HSE06@PBE predicts that a (001)-oriented surface of m-HfO2 (7.9 Å thick film) has an ionization potential (IP) of 8.4 eV.

GGA-PBE predicts that substitutional zinc on the gallium site (Zn_Ga) in GaP (space group #156) (doped at 1 in 18, biaxially strained by +0.75% in the (0001) plane) has an a-axis length of 3.909 Å, a lattice parameter c of 6.370 Å, a mean dopant-site bond length (CN = 4) of 2.382 Å and a lattice volume change on a per-atom basis of -0.063 %.

GGA-PBE predicts that substitutional iron on the gallium site (Fe_Ga) in ordered Ga0.5Al0.5As0.5Sb0.5 (space group #25) (12.5% Fe doping) has an a-axis length of 4.200 Å, a unit-cell edge length b of 4.227 Å, a lattice parameter c of 5.986 Å, a mean dopant-site bond length (CN = 4) of 2.507 Å and a lattice volume change on a per-atom basis of -0.856 %.

TPSS predicts that a (010)-oriented surface of Sn3SeTe2 (space group #12) (6.6 Å thick film) has a calculated band gap Eg of 0.0 eV.

PET-OMat-S (machine-learned potential) gives a (110)-oriented surface of CoFe (space group #221) (15.6 Å thick film) an E_surf of 2.3 J/m².

r²SCAN gives Li4SeSO8 (space group P-1) a volume of 12 Å^3/atom.

GGA-PBE predicts that a (010)-oriented surface of GeSi2N4 (space group #11) (7.4 Å thick film) (remark: doubtful: it includes the strain energy of another functional's geometry) has an E_surf of 2.5 J/m².

HSE predicts that a (010)-oriented surface of Na3In2CoO6 (space group #12) (4.7 Å thick film) has an ionization potential (IP) of 5.4 eV.

DFT-LDA gives the neutral palladium vacancy (V_Pd) in PdTeSe (space group #156) (calculated in a cell of 27 atoms) a near-Fermi-level density of states (DOS, window half-width ≈ 0.4 eV) of 0.440 states/eV per atom.

r²SCAN gives the (001) surface of PaC2 (space group I4/mmm) (6.1 Å film) an E_surf of 1.7 J/m².

GGA-PBE gives the (110) surface of zinc-blende GaAs (space group F-43m) (10.2 Å film) an E_surf of 0.6 J/m². As measured, it has a surface energy of 0.76 J/m² ((110) face, fracture surface energy).

HSE06@PBE gives a (010)-oriented surface of ordered In0.4Ga0.6P (space group #8) (4.0 Å thick film) a calculated band gap Eg of 2.6 eV. Experimentally, In0.4Ga0.6P (alloy, F-43m) has a band gap of 1.85 eV (approximate, 30-35 nm film made by In ion implantation into GaP(111) and annealing).